First-principles data

According to LDA, TaNBr in P3m1 has a DOS within ~0.4 eV of EF of 0.425 states/eV per atom.
According to LDA (VWN), ordered ReS0.5Se0.25Te1.25 in Pm has a DOS within ~0.4 eV of EF of 0.312 states/eV per atom.
At the vdW-DF-cx level, Al2W3Zr3C4 in P3m1 shows a DOS within ~0.4 eV of EF of 0.426 states/eV per atom.
According to r2SCAN, NbTa2N3 in P-3m1 has a DOS within ~0.4 eV of EF of 0.252 states/eV per atom.
At the PBEsol level, ordered CuSe0.125S0.5Te0.375 in Cmm2 shows a DOS within ~0.4 eV of EF of 0.562 states/eV per atom.
According to r²SCAN+D3(BJ), ordered W0.5Mo0.5PI in Pmc21 (at 1 GPa) has a DOS within ~0.4 eV of EF of 0.546 states/eV per atom.
According to PBEsol, Ag2NiPd in Pmmm (spins ferromagnetic) (remark: doubtful) has a DOS within ~0.4 eV of EF of 0.964 states/eV per atom and a spin polarization near EF of -41.41 %.
At the PBE level, TiCrCN in Pmmm (+2.4% biaxial strain in the (001) plane, other dimensions held) shows a DOS within ~0.4 eV of EF of 0.216 states/eV per atom, a largest local magnetic moment (spin contribution) of 2.338 μ_B, a ΔE vs. the undeformed cell of 19.69 meV per atom and a mean biaxial stress (tension positive) of 13.32 GPa.
At the PBEsol level, Pt2Si in Pnma (on the lattice of Co2Si) shows a DOS within ~0.4 eV of EF of 0.264 states/eV per atom.
At the PBEsol level, SnCu2S3 in Cm (+2% uniaxial strain along [100], other dimensions held) shows a DOS within ~0.4 eV of EF of 0.368 states/eV per atom, a ΔE vs. the undeformed cell of 2.348 meV per atom and a uniaxial stress (tension positive) of 2.027 GPa.
At the r²SCAN+rVV10 level, In6Sb5N in P31m shows a DOS within ~0.4 eV of EF of 0.075 states/eV per atom.
According to r2SCAN, CuCd2Tl2O6 in I4/mmm has a DOS within ~0.4 eV of EF of 0.113 states/eV per atom.
At the PBE+D3(BJ) level, Sn4Se5Te3 in P3m1 shows a DOS within ~0.4 eV of EF of 0.459 states/eV per atom.
At the PW91 level, Bi in Im-3m shows a DOS within ~0.4 eV of EF of 0.681 states/eV per atom.
According to r2SCAN, Nb7Co6 in R-3m (-0.75% biaxial strain in the (0001) plane) has a DOS within ~0.4 eV of EF of 1.030 states/eV per atom.
According to PBEsol, ZrTa2C3 in P-3m1 (+2.4% biaxial strain in the (0001) plane) has a DOS within ~0.4 eV of EF of 0.281 states/eV per atom, a ΔE vs. the undeformed cell of 22.58 meV per atom and a mean biaxial stress (tension positive) of 13.15 GPa.